Computed values

gaseous IrCp(vtms)⁺, doublet, cation of: (cyclopentadienyl)(vinyltrimethylsilane)iridium by ωB97X-D3(BJ) → Hirshfeld partial charge on iridium 0.27 e, total Hirshfeld charge of the cyclopentadienyl group 0.36 e, Hirshfeld charge on the vinyltrimethylsilane ligand 0.37 e, Hirshfeld spin population on the Ir atom 0.46, integrated spin density on the cyclopentadienyl moiety (Hirshfeld partitioning) 0.23, Hirshfeld spin population on the vinyltrimethylsilane ligand 0.31